First-principles data

Calculations on the (010) face of monoclinic CaBiO(PO4) (#14) with r²SCAN yield a surface energy of 0.6 J/m2.

With r²SCAN, we obtain for a monoclinic Zr6Ga2C(100) slab (#14) a surface energy of 1.6 J/m2.

Calculations on the (10-11) surface of Y3Bi13O24 (R3) with r²SCAN yield a surface energy of 0.5 J/m2.

With r²SCAN, we obtain for a cubic AcAlO3(211) slab (#221) a surface energy of 1.6 J/m2.

With PBEsol, we obtain for the (010) surface of ScTi5N4 (Fddd) a surface energy of 2.5 J/m2.

Calculations on a tetragonal HfPt5Be(112) slab (#123) with r²SCAN yield a surface energy of 2.1 J/m2.

Calculations on a monoclinic Mg4Hf7N12(26-1) slab (#5) with r²SCAN yield a surface energy of 1.4 J/m2.

Calculations on the (101) surface of Pt4Cu (I4/m) with r²SCAN yield a surface energy of 2.0 J/m2.

With r²SCAN, we obtain for a trigonal In34WN36(10-10) slab (#143) a surface energy of 1.5 J/m2.

Calculations on an orthorhombic GaAl3N4(010) slab (#31) with r²SCAN yield a surface energy of 2.2 J/m2.

Calculations on an orthorhombic CsCa2Cl5(010) slab (#65) with r2SCAN+rVV10 yield a surface energy of 0.3 J/m2.

Calculations on an orthorhombic La3NiBi(001) slab (#62) (treated as non-magnetic) with r²SCAN yield a surface energy of 0.7 J/m2.